Simulation summary

We ran PBEsol ΔSCF on r2SCAN+rVV10 geometries on a surface Al atom (bonded to 6 O; 0.7 Å below the adsorbate-free surface's top heavy atom) beside the adsorbed product of the step Hf(NEtMe)4 → Hf(NEtMe)3* + NEtMe* on bare alpha-Al₂O₃ (0001) (coverage 0.73 per nm²) (remark: its lab check passed, but had no case like this; its calibration, in a metal, may not carry over; the product may have lower forms) and found that its Al 2p3/2 BE (vs. E_vac of the adsorbate-free surface, one-point calibration to experiment) is 78.37 eV.